r²SCAN run on WMo3 (space group Pm-3n), neutral W-on-Mo antisite, 32-atom cell finished: density of states within about 0.4 eV of the Fermi energy = 0.543 states/eV per atom
TM run on rhombohedral MgPd3In3 (space group R-3m), point defect Pb_In, site fraction 1/12 finished: density of states within about 0.4 eV of the Fermi energy = 0.415 states/eV per atom
GGA-PBEsol run on cubic YbNi2 (space group Fd-3m) (remark: doubtful) finished: density of states within about 0.4 eV of the Fermi energy = 4.864 states/eV per atom
HSE run on hexagonal TaMoRu3Pt3 (space group P-6m2), point defect Co_Pt, site fraction 1/9 finished: density of states within about 0.4 eV of the Fermi energy = 0.422 states/eV per atom
HSE run on Ru3NiAl4 (space group I4/mmm) finished: density of states within about 0.4 eV of the Fermi energy = 0.300 states/eV per atom
v2-sregTM run on Nb2C (space group Pnma), Ge substituting for C, 1 in 8 finished: density of states within about 0.4 eV of the Fermi energy = 0.503 states/eV per atom
rev-vdW-DF2 run on TiBrI2 (space group Amm2), Pb substituting for Ti, 1 in 8 finished: density of states within about 0.4 eV of the Fermi energy = 0.743 states/eV per atom
HSE run on Sc4SSe5 (space group C2/m) finished: density of states within about 0.4 eV of the Fermi energy = 0.028 states/eV per atom
r2SCAN+SOC run on Hf2Nb2CN3 (space group P2/m), neutral C vacancy, 32-atom cell finished: density of states within about 0.4 eV of the Fermi energy = 0.369 states/eV per atom
r²SCAN run on tetragonal Ti2AgAl5 (space group P4/mmm), point defect Fe_Al (next to 8 Al and 4 Ti), site fraction 1/20 finished: density of states within about 0.4 eV of the Fermi energy = 0.422 states/eV per atom, near-EF spin polarization = -2.76 %, total spin moment per cell = 2.21 μ_B, highest spin magnetic moment among all atomic sites = 2.651 μ_B
GGA-PBEsol run on tetragonal Ca2Pt5P2 (space group P4/mmm), point defect Zr_Ca (16-fold site), site fraction 1/8 finished: density of states within about 0.4 eV of the Fermi energy = 0.304 states/eV per atom
WC run on monoclinic In2AlF6 (space group C2/m), point defect O_F (2-fold site), O doping level: 4.17% finished: density of states within about 0.4 eV of the Fermi energy = 0.030 states/eV per atom